compound; symmetry; case; method; remark; result
BaMg30MnO32; P4/mmm, No. 123; -; r2SCAN+U; -; volume per atom 10 Å^3/atom
MgZr6Zn; P4/mmm, No. 123; -; DFT (r2SCAN); -; Fermi-level density of states 0.81 per eV per atom
SrIrSb2; Immm, No. 71; 193Ir Mössbauer parameters; r2SCAN+rVV10; -; δIS (Ir, rel. to Ir metal) -0.63 mm/s
LaCu2F6; C2/m; -; hybrid DFT (HSE06); -; calculated band gap in one spin channel 5.32 eV
CsZnF4; C2/c; -; hybrid DFT (HSE06); -; calculated band gap 1.9 eV
VPd3; Pm-3m, No. 221; -; DFT (r2SCAN); -; "absorptive part of the interband relative permittivity at 3 eV 21; absorptive part of the interband relative permittivity at 5 eV 5.4"
AuP2; C2/c, No. 15; -; DFT (r2SCAN); -; Fermi-level density of states 0.39 per eV per atom
ScNi15Ge4; P4/mmm, No. 123; -; DFT (r2SCAN); -; "EFG Vzz (Sc) 0.61 ×10²¹ V/m²; asymmetry parameter η of the Sc EFG tensor 0.00; Sc NQCC (absolute value) 3.22 MHz; highest NQR transition frequency for Sc 0.691 MHz"
Y8Ge5P; I-4, No. 82; -; DFT (r2SCAN); -; "3p-projected electron count per P site in the occupied bands 4.0; occupied P 3p band centre relative to EF -3.48 eV"
Zr2Cu3Zn9; Cmcm, No. 63; -; DFT (r2SCAN); -; "mean Bader effective charge QB of Zr 1.49 e; mean Bader effective charge QB of Cu -0.46 e; mean Bader effective charge QB of Zn -0.18 e"
SrMg2WN4; Pmn21, No. 31; -; DFT (r2SCAN); -; "shear modulus 45.4 GPa; Young's modulus E 119 GPa; Poisson ratio 0.31; mass density 5.31 g/cm^3; bulk modulus under hydrostatic loading 99.4 GPa; Ranganathan–Ostoja-Starzewski anisotropy index 1.2"
Hf4IrCu; P4/mmm; 193Ir Mössbauer spectrum; DFT (r2SCAN); -; δIS (Ir, rel. to Ir metal) 1.32 mm/s
CrV2Se6; C2/m, No. 12; -; r2SCAN+rVV10; -; bulk modulus K 38 GPa
Na2CdSiO4; I-4, No. 82; -; DFT (r2SCAN); -; "closest Si–O contact distance 1.64 Å; closest Cd–O contact distance 2.17 Å; closest Na–O contact distance 2.25 Å"
CaGaSbO5; C2/c, No. 15; -; DFT (r2SCAN); elastically unstable; elastic stiffness constant C46 45.3 GPa
CaLaCuGaO5; Cm, No. 8; -; r2SCAN+U; -; formation energy from the elements -2.6 eV/atom
Ca2YZn3; Cmmm, No. 65; -; DFT (r2SCAN); -; "elastic stiffness constant C44 37.8 GPa; elastic stiffness constant C55 37.4 GPa; elastic stiffness constant C66 18.8 GPa"
MgPd8Cu2; C2/m, No. 12; -; DFT (r2SCAN); -; "real part of the dielectric function at 633 nm -11; Im(ε) at 633 nm 19"
NbPd2Zn; P4/mmm; -; DFT (r2SCAN); -; "hyperbolic window width 0.00 eV; absorptive part ε2 of the interband dielectric function averaged from 800 to 2500 nm 37"
Sc6IrAl5; Cmmm, No. 65; -; DFT (r2SCAN); -; "hyperbolic window width 0.00 eV; absorptive part ε2 of the interband dielectric function averaged from 800 to 2500 nm 33"
MgAgCd2; Pmmn, No. 59; -; DFT (r2SCAN); -; "Ag 4d partial density of states at the Fermi level per eV per Ag atom 0.028; Cd 4d partial density of states at the Fermi level per eV per Cd atom 0.004"
Co2IrPd; R-3m, No. 166; -; DFT (r2SCAN); -; "μ_Co 2.16 μ_B; μ_Ir 0.58 μ_B; μ_Pd 0.30 μ_B"
NaSm3GeS7; P63; -; r2SCAN shifted to the HSE06 gap; 4f levels left out; "direct-transition absorption onset at α = 1 × 10⁴ cm⁻¹ 3.40 eV; calculated energy difference ΔE (absorption onset minus band gap) 0.38 eV; direct-transition absorption onset at α = 10 × 10⁴ cm⁻¹ 3.66 eV; linear absorption coefficient (direct transitions, 589 nm) 0.00 per μm; theoretical maximum power conversion efficiency of a 0.5 μm thick solar cell from direct absorption 1.8 %"
Sc6Au5In; Immm, No. 71; -; DFT (r2SCAN); -; "real part of the dielectric function at 633 nm -0.57; Im(ε) at 633 nm 9.2"